Compound  Case  Theory  Remark  ¹¹⁵In nuclear quadrupole coupling constant (C_Q) [MHz]
am-InGaZnO₄  In atom (bonded to 6 O at 2.14 to 2.32 Å), defect-free quenched configuration #2  LAK on r2SCAN geometries  such values missed their lab check, which had only other elements; a learned potential made the glass  -76